{"formula": "amorphous InGaZnO4 of low density (4.75 g/cm³)", "case": "O atom (neighbours Ga at 1.90 Å (which has 3 O), In at 2.21 Å (6 O), In at 2.23 Å (5 O), Zn at 2.35 Å (4 O); 2.82 Å from the defect) at an O vacancy holding one H (charge 0; as H on metal; the missing O was bonded to 2 In, 1 Ga and 1 Zn; nearest metals In at 1.9 Å, In at 2.5 Å, Zn at 2.6 Å, Ga at 2.9 Å and Zn at 3.4 Å)", "xc": "HSE06 on r2SCAN geometries", "remark": "a learned potential made the glass; it may ionize in a larger cell; this form is never the stable one in HSE06", "net s spin on the atom (in its PAW sphere) [electrons]": 0.013, "net p spin on the atom (in its PAW sphere) [electrons]": 0.056}